Relaxed structures from a DFT study of interstitial H at the P core of the 30° Shockley partial in InP (F-43m)

They can include metastable forms and reference structures, such as a clean host or a free molecule. Learned potentials proposed many of the starting structures, and made any amorphous part.

The defect in the dipole's cell (HIn288P288, net moment 1 μB), relaxed in r2SCAN:
577
Lattice="22.3452 -20.4671 0.9988 21.172 20.4671 -0.9253 0 0 16.707" pbc="T T T"
P 13.006 9.791 -0.408
In 27.554 7.225 -0.252
In 15.435 10.633 -0.275
In 29.911 10.659 -0.332
P 17.902 6.397 -0.232
P 25.148 6.378 -0.194
In 20.321 7.234 -0.193
P 20.289 9.789 -0.204
P 27.518 9.783 -0.249
In 22.702 10.635 -0.196
P 15.465 13.194 -0.246
P 22.703 13.192 -0.151
In 17.888 14.044 -0.165
In 25.109 14.046 -0.184
In 25.224 3.822 -0.137
P 17.961 16.6 -0.068
P 25.135 16.602 -0.095
In 20.383 17.469 -0.042
In 27.997 -2.98 0.231
In 13.551 -3.016 0.251
P 32.973 -3.742 0.368
In 11.175 -6.524 0.487
In 32.947 -6.322 0.483
P 11.202 -3.994 0.49
P 8.74 -7.262 0.636
In 6.346 -2.97 0.756
In 35.413 -2.927 0.854
P 6.556 -0.432 1.035
P 42.953 -0.441 1.118
In 4.178 0.439 1.05
P 10.186 -0.71 1.181
In 40.561 0.426 1.179
P 35.616 -0.395 1.288
P 4.423 2.99 1.27
H 9.313 0.369 1.443
In 6.878 3.788 1.352
P 6.932 6.358 1.437
In 35.924 3.888 1.524
P 35.969 6.44 1.561
In 9.362 7.195 1.614
P 11.886 2.927 1.719
P 33.52 3.13 1.693
In 31.147 7.293 1.707
P 31.131 9.841 1.736
In 11.793 10.671 1.662
In 14.304 3.831 1.834
P 14.245 6.386 1.757
P 28.764 6.39 1.831
In 16.671 7.231 1.847
P 16.653 9.788 1.824
In 26.314 10.631 1.846
P 19.189 2.98 1.944
In 28.828 3.829 1.89
P 21.529 6.379 1.903
In 23.941 7.226 1.895
P 23.906 9.782 1.889
In 19.073 10.634 1.883
P 19.088 13.192 1.926
P 26.303 13.189 1.891
In 21.502 14.046 1.946
P 31.263 -0.454 1.978
In 12.339 0.426 2.025
P 26.43 2.971 1.956
In 21.603 3.825 1.963
P 21.559 16.603 2.045
In 23.968 17.474 2.02
P 24.18 -0.442 2.1
In 19.355 0.43 2.116
In 26.579 0.416 2.067
P 21.931 -3.837 2.248
P 16.954 -0.421 2.151
P 19.528 -17.481 2.306
In 21.936 -16.62 2.262
P 22.007 -14.061 2.341
In 24.422 -13.211 2.349
P 19.585 -7.237 2.345
In 21.997 -6.392 2.331
In 17.103 -2.975 2.272
In 24.345 -2.993 2.261
In 33.505 0.663 2.336
In 17.2 -13.192 2.401
P 24.446 -10.652 2.372
P 17.203 -10.637 2.422
In 19.611 -9.793 2.372
In 26.868 -9.811 2.419
P 26.858 -7.252 2.381
In 14.754 -6.395 2.43
P 14.705 -3.837 2.369
P 29.232 -3.841 2.352
In 31.651 -2.951 2.393
In 29.279 -6.398 2.457
In 9.861 -3.046 2.466
P 31.729 -10.694 2.559
In 12.373 -9.806 2.564
P 12.355 -7.251 2.601
P 34.161 -7.22 2.599
In 7.53 -6.423 2.736
In 36.595 -6.399 2.83
P 7.5 -3.864 2.824
P 36.654 -3.84 2.924
In 39.1 -3.008 3.026
P 2.972 -0.435 3.121
P 39.365 -0.46 3.248
In 0.582 0.435 3.168
In 7.804 0.316 3.267
In 36.975 0.374 3.358
P 8.109 2.905 3.454
P 37.096 2.959 3.575
P 10.581 6.296 3.725
In 34.773 7.274 3.665
In 10.564 3.707 3.758
In 32.379 3.989 3.809
P 32.345 6.519 3.798
In 12.995 7.209 3.829
P 13.003 9.783 3.77
In 29.927 10.664 3.837
P 17.887 6.374 3.947
In 27.559 7.239 3.92
P 27.526 9.796 3.925
In 15.428 10.636 3.902
P 15.451 13.199 3.932
P 15.526 2.972 3.957
P 30.036 2.969 3.964
In 17.955 3.818 4.017
In 25.221 3.824 4.036
P 25.154 6.381 3.98
In 20.307 7.22 3.985
P 20.282 9.777 3.973
In 22.695 10.626 3.981
P 22.7 13.184 4.025
In 17.876 14.042 4.017
In 25.107 14.036 3.996
In 30.124 0.388 4.106
P 22.819 2.971 4.058
P 17.936 16.6 4.123
P 25.14 16.593 4.093
In 20.355 17.469 4.141
P 27.734 -0.453 4.192
P 20.587 -0.437 4.189
In 15.657 0.425 4.199
In 22.981 0.419 4.178
P 23.128 -17.474 4.35
In 20.721 -2.989 4.329
P 13.209 -0.429 4.293
In 18.315 -16.629 4.403
In 25.55 -16.612 4.354
P 25.63 -14.055 4.44
In 20.797 -13.21 4.434
P 23.21 -7.245 4.427
In 18.38 -6.393 4.434
P 18.318 -3.839 4.354
P 25.566 -3.849 4.369
In 13.466 -2.978 4.431
In 27.985 -2.995 4.414
P 18.389 -14.065 4.475
In 28.059 -13.219 4.507
P 28.093 -10.655 4.518
P 20.815 -10.65 4.459
In 16.002 -9.796 4.519
In 23.229 -9.802 4.456
P 15.976 -7.244 4.499
In 25.63 -6.405 4.457
P 32.988 -3.731 4.542
P 13.601 -10.648 4.616
In 30.52 -9.801 4.626
P 30.533 -7.227 4.564
P 11.034 -3.727 4.647
In 11.107 -6.331 4.656
In 32.951 -6.314 4.658
P 8.733 -7.248 4.808
In 6.367 -3.019 4.983
In 35.453 -2.969 5.025
In 33.592 0.655 5.133
In 4.122 0.456 5.238
P 6.485 -0.475 5.27
P 42.878 -0.439 5.308
In 40.487 0.428 5.381
P 4.415 2.999 5.445
P 35.835 -0.471 5.49
In 6.864 3.828 5.508
P 6.923 6.388 5.608
In 35.951 3.895 5.68
P 35.978 6.444 5.739
In 9.361 7.201 5.782
In 11.792 10.673 5.837
P 11.834 2.893 5.92
P 33.563 3.106 5.866
P 14.227 6.359 5.939
In 31.141 7.299 5.905
P 31.128 9.844 5.917
In 14.271 3.795 6.021
In 28.817 3.832 6.031
P 28.759 6.392 6.003
In 16.655 7.215 6.022
P 16.645 9.775 5.997
In 26.309 10.617 6.024
P 19.192 2.975 6.116
P 26.421 2.97 6.128
In 21.605 3.82 6.138
P 21.527 6.374 6.077
In 23.939 7.219 6.068
P 23.901 9.774 6.064
In 19.067 10.623 6.058
P 19.085 13.181 6.099
P 26.294 13.171 6.072
In 21.497 14.039 6.12
P 16.968 -0.438 6.242
P 31.469 -0.382 6.181
In 19.364 0.425 6.246
P 21.547 16.597 6.215
In 23.95 17.472 6.194
P 24.155 -0.448 6.289
In 26.544 0.415 6.266
In 21.916 -16.615 6.441
P 21.929 -3.841 6.431
In 17.097 -2.99 6.425
In 24.341 -2.998 6.442
P 19.507 -17.48 6.484
P 22 -14.057 6.518
In 24.415 -13.201 6.526
P 24.447 -10.643 6.548
P 19.585 -7.238 6.527
In 21.997 -6.396 6.511
P 14.702 -3.855 6.491
P 29.259 -3.818 6.525
In 12.067 0.399 6.498
In 17.208 -13.19 6.575
P 17.205 -10.635 6.603
In 19.614 -9.794 6.551
In 26.87 -9.802 6.597
P 26.867 -7.241 6.557
In 14.757 -6.411 6.583
In 29.291 -6.381 6.632
In 31.68 -2.907 6.568
P 31.727 -10.69 6.734
In 12.373 -9.818 6.695
P 12.355 -7.266 6.677
P 34.158 -7.22 6.776
In 7.524 -6.461 6.923
In 9.91 -3.083 6.891
In 36.591 -6.402 7.02
P 7.524 -3.918 7.033
P 36.64 -3.845 7.133
In 39.077 -2.992 7.217
P 2.912 -0.434 7.291
In 0.54 0.443 7.334
In 7.624 0.453 7.355
P 39.303 -0.44 7.473
In 36.912 0.455 7.612
P 8.075 2.969 7.621
P 9.902 -0.617 7.739
P 37.094 3.011 7.767
In 34.762 7.278 7.838
In 10.553 3.742 7.943
P 10.572 6.321 7.905
P 13.003 9.788 7.946
In 32.365 3.904 7.957
P 32.353 6.458 7.965
In 12.993 7.216 8.005
In 29.91 10.637 8.02
P 15.557 2.976 8.127
P 29.999 3.001 8.13
P 17.896 6.387 8.121
In 27.551 7.216 8.101
P 20.283 9.781 8.149
P 27.514 9.773 8.104
In 15.431 10.63 8.079
P 15.46 13.191 8.108
In 30.18 0.453 8.21
P 22.816 2.966 8.237
In 17.972 3.836 8.187
In 25.222 3.817 8.215
P 25.145 6.372 8.159
In 20.315 7.226 8.16
In 22.697 10.627 8.156
P 22.695 13.183 8.202
In 17.883 14.04 8.19
In 25.101 14.032 8.17
P 27.787 -0.437 8.338
In 15.852 0.44 8.344
P 17.948 16.597 8.29
P 25.121 16.587 8.262
In 20.367 17.467 8.321
P 13.512 -0.487 8.411
P 20.546 -0.435 8.364
In 22.949 0.413 8.362
P 23.117 -17.469 8.523
In 25.539 -16.602 8.529
P 18.299 -3.837 8.526
P 25.578 -3.841 8.543
In 20.706 -2.987 8.503
In 18.324 -16.617 8.59
P 25.624 -14.048 8.617
In 20.799 -13.205 8.615
P 20.819 -10.646 8.637
In 23.233 -9.799 8.636
P 23.217 -7.242 8.604
In 18.367 -6.393 8.61
In 25.636 -6.398 8.633
In 13.545 -3.04 8.607
In 27.998 -2.981 8.583
P 18.391 -14.056 8.656
In 28.054 -13.215 8.689
P 28.089 -10.652 8.698
In 15.988 -9.799 8.695
P 15.96 -7.242 8.674
P 30.528 -7.229 8.742
P 32.973 -3.74 8.722
P 13.577 -10.633 8.787
In 30.517 -9.802 8.803
In 11.175 -6.568 8.822
In 32.947 -6.32 8.836
P 11.222 -4.051 8.807
P 8.739 -7.29 8.987
In 6.338 -3.013 9.126
In 35.412 -2.925 9.209
P 6.367 -0.456 9.344
In 4.037 0.474 9.405
P 42.916 -0.443 9.504
In 40.533 0.429 9.548
P 35.619 -0.393 9.644
P 4.399 3.009 9.623
In 6.853 3.837 9.698
P 6.919 6.392 9.794
In 35.924 3.889 9.879
P 35.967 6.442 9.916
P 9.972 -0.638 9.987
P 33.519 3.13 10.048
In 9.359 7.209 9.969
In 11.794 10.675 10.015
P 11.899 2.925 10.058
P 14.247 6.385 10.11
In 31.146 7.284 10.061
P 31.132 9.829 10.091
In 14.311 3.829 10.184
In 28.828 3.824 10.243
P 28.763 6.385 10.184
In 16.672 7.231 10.2
In 23.94 7.223 10.247
P 16.654 9.788 10.177
P 23.905 9.78 10.241
In 19.074 10.634 10.237
In 26.313 10.625 10.199
P 26.306 13.181 10.241
P 31.264 -0.452 10.333
P 19.193 2.977 10.293
P 26.429 2.968 10.308
In 21.605 3.823 10.314
P 21.528 6.378 10.254
P 19.089 13.191 10.28
In 21.503 14.045 10.3
P 24.181 -0.444 10.448
In 12.256 0.409 10.421
In 26.58 0.414 10.418
P 21.558 16.602 10.399
In 23.968 17.47 10.376
P 16.971 -0.432 10.478
In 19.365 0.428 10.455
In 21.922 -16.613 10.624
P 21.93 -3.839 10.599
In 17.113 -2.986 10.619
In 24.344 -2.995 10.613
P 19.517 -17.479 10.665
P 22 -14.056 10.7
In 24.416 -13.205 10.712
P 24.443 -10.648 10.73
In 19.61 -9.795 10.726
P 19.584 -7.238 10.698
P 26.856 -7.248 10.737
In 21.997 -6.394 10.684
P 14.722 -3.859 10.711
P 29.232 -3.84 10.706
In 31.65 -2.95 10.747
In 33.506 0.663 10.692
In 17.199 -13.193 10.754
P 17.201 -10.638 10.775
In 26.865 -9.806 10.778
In 14.762 -6.415 10.776
In 29.278 -6.397 10.811
In 9.962 -3.113 10.796
P 31.726 -10.684 10.913
In 12.38 -9.836 10.909
P 12.37 -7.289 10.931
P 34.16 -7.217 10.953
In 7.535 -6.441 11.084
In 36.594 -6.397 11.185
P 7.564 -3.89 11.153
In 7.832 0.425 11.231
P 36.651 -3.839 11.28
In 39.096 -3.007 11.386
P 2.948 -0.439 11.504
In 0.564 0.439 11.548
P 39.358 -0.46 11.622
In 36.97 0.376 11.721
P 8.145 2.93 11.762
P 37.092 2.962 11.933
In 34.773 7.274 12.023
In 10.607 3.734 12.091
P 10.589 6.315 12.075
P 13.007 9.792 12.122
In 32.378 3.989 12.164
P 32.344 6.518 12.155
In 13.005 7.22 12.18
In 29.925 10.655 12.191
P 15.546 2.977 12.305
P 30.035 2.968 12.319
P 17.896 6.381 12.299
P 25.154 6.38 12.333
In 20.315 7.227 12.338
In 27.558 7.236 12.274
P 20.289 9.784 12.325
P 27.524 9.792 12.279
In 15.433 10.642 12.255
In 22.703 10.635 12.333
P 15.455 13.204 12.285
In 25.123 14.05 12.343
P 22.82 2.972 12.411
In 17.97 3.825 12.368
In 25.222 3.823 12.389
P 22.714 13.194 12.376
In 17.88 14.045 12.371
P 25.187 16.61 12.431
P 27.732 -0.453 12.546
P 20.596 -0.437 12.531
In 15.719 0.431 12.53
In 22.988 0.42 12.527
In 30.121 0.388 12.459
P 17.942 16.602 12.478
In 20.362 17.468 12.498
P 13.306 -0.456 12.596
P 23.125 -17.471 12.706
In 25.547 -16.61 12.72
P 18.321 -3.841 12.707
P 25.564 -3.848 12.724
In 20.724 -2.989 12.682
In 18.311 -16.626 12.763
P 18.386 -14.062 12.833
P 25.627 -14.054 12.802
In 20.793 -13.207 12.794
P 20.811 -10.647 12.816
In 23.226 -9.8 12.815
P 23.208 -7.243 12.783
In 18.38 -6.395 12.788
In 25.628 -6.403 12.814
In 13.502 -3.008 12.782
In 27.983 -2.995 12.768
In 28.054 -13.213 12.876
P 28.092 -10.651 12.878
In 16.001 -9.8 12.875
P 15.977 -7.248 12.856
P 30.532 -7.225 12.92
P 32.986 -3.73 12.897
P 13.599 -10.648 12.978
In 30.519 -9.798 12.984
In 11.131 -6.405 12.992
In 32.951 -6.313 13.012
P 11.097 -3.829 12.964
P 8.736 -7.26 13.161
In 6.428 -3.002 13.281
In 35.45 -2.969 13.381
P 6.71 -0.444 13.405
In 4.276 0.428 13.528
In 33.587 0.657 13.49
P 42.889 -0.441 13.689
In 40.496 0.429 13.75
P 35.829 -0.471 13.85
P 4.449 2.982 13.787
In 6.895 3.801 13.854
In 35.948 3.899 14.038
P 6.939 6.366 13.956
P 35.975 6.448 14.099
In 9.368 7.202 14.139
P 33.562 3.108 14.222
In 11.794 10.675 14.191
P 11.879 2.914 14.251
P 14.244 6.378 14.29
In 31.14 7.304 14.261
P 16.654 9.788 14.35
P 31.128 9.849 14.275
In 14.304 3.819 14.368
In 28.816 3.834 14.385
P 21.532 6.381 14.431
P 28.759 6.394 14.358
In 16.67 7.229 14.374
In 23.944 7.224 14.422
P 23.905 9.78 14.418
In 19.076 10.633 14.412
In 26.312 10.623 14.377
P 26.298 13.177 14.424
P 31.465 -0.382 14.535
P 19.2 2.981 14.471
P 26.42 2.971 14.483
In 21.611 3.826 14.492
P 19.097 13.191 14.452
In 21.512 14.048 14.471
In 23.986 17.481 14.53
P 17.008 -0.433 14.585
P 24.152 -0.445 14.645
In 19.395 0.431 14.596
In 26.542 0.417 14.621
P 21.576 16.606 14.562
In 12.213 0.416 14.733
P 19.511 -17.478 14.84
In 21.922 -16.617 14.801
P 21.926 -3.837 14.788
In 17.11 -2.984 14.783
In 24.34 -2.995 14.797
P 22 -14.058 14.876
In 17.205 -13.186 14.933
In 24.416 -13.203 14.889
P 24.447 -10.645 14.905
In 19.611 -9.79 14.909
P 19.582 -7.235 14.884
P 26.867 -7.241 14.914
In 14.761 -6.413 14.942
In 21.994 -6.392 14.867
P 14.717 -3.858 14.857
P 29.258 -3.818 14.88
In 31.679 -2.907 14.923
P 17.202 -10.632 14.962
In 26.87 -9.803 14.958
In 29.29 -6.381 14.988
P 31.73 -10.69 15.088
In 12.374 -9.814 15.062
P 12.357 -7.262 15.056
P 34.159 -7.218 15.129
In 9.953 -3.184 15.156
In 7.524 -6.447 15.27
In 36.593 -6.401 15.374
P 7.533 -3.9 15.37
P 36.643 -3.844 15.486
In 39.08 -2.993 15.571
P 3.045 -0.429 15.61
In 7.709 0.415 15.623
P 10.046 -0.668 15.676
In 0.639 0.433 15.673
P 39.302 -0.441 15.83
In 36.912 0.456 15.967
P 8.115 2.939 15.967
P 37.096 3.011 16.121
In 34.76 7.286 16.199
In 10.584 3.733 16.28
In 32.364 3.908 16.312
P 10.583 6.315 16.255
P 32.352 6.462 16.32
In 13 7.22 16.356
P 15.567 2.988 16.484
P 29.999 3.003 16.484
In 17.98 3.847 16.542
In 30.177 0.455 16.565
P 22.817 2.97 16.593
P 13.585 -0.462 16.72
P 20.545 -0.43 16.73
P 27.785 -0.435 16.693
In 22.949 0.416 16.722
In 15.914 0.456 16.688
P 23.145 -17.475 16.872
In 18.327 -16.617 16.945
In 25.57 -16.624 16.879
P 18.298 -3.83 16.89
P 25.578 -3.839 16.898
In 20.706 -2.982 16.862
P 18.392 -14.057 17.011
P 25.637 -14.065 16.967
In 20.799 -13.205 16.97
In 28.069 -13.237 17.043
P 20.819 -10.646 16.991
In 23.232 -9.798 16.99
P 15.957 -7.234 17.039
P 23.216 -7.24 16.958
In 18.365 -6.387 16.969
In 25.635 -6.396 16.988
P 28.095 -10.668 17.05
In 15.986 -9.792 17.055
P 30.529 -7.233 17.096
P 13.575 -10.623 17.155
In 30.519 -9.807 17.158
